Cl-terminated m-HfO2(-111) (9.2 Cl nm⁻²), reaction Hf(NH2)3* + Cl* → Hf vacancy + HfCl(NH2)3(g) at a top Hf atom (originally bonded to 4 O and 3 Cl), 1.31 nm² supercell / HSE06-D3(BJ)//r²SCAN+rVV10 (remark: not checked against measurements; includes the strain of a crowded layer; may include a rearrangement of the surface) / desorption energy of the etch product: 4.08 eV
baddeleyite (ZrO2), O–Cl defect pair (O_i–Cl_O), charge -2, spin 1/2, on the O site with 3 Zr at a mean 2.09 Å, about C1 symmetry, nucleus: Zr with 6 O at 2.11 to 2.28 Å and 1 Cl at 2.48 Å, with the most spin / PBEsol on HSE06 geometries / net spin on the atom (in its Voronoi cell): 0.309 electrons